Simulation summary

Crystal & Space group & Case & Functional & Harmonic vibrational frequency (64-site supercell, single k-point) [cm^-1] \\
\hline
diamond cubic silicon & Fd$\bar{3}$m & Bi–H defect pair (Bi$_{\mathrm{Si}}$–H$_{\mathrm{i}}$), charge 0, C3v symmetry, local vibrational mode: the highest of 2, mainly a stretch of Si-H & HSE06 at r2SCAN's lattice & 1820 \\